Simulation summary

Within SevenNet-l3i5+D3(BJ) (machine-learned potential), monoclinic NbTaAl<sub>2</sub>O<sub>8</sub> (Cm, #8) is found to have a formation energy per atom of -2.87 eV/atom.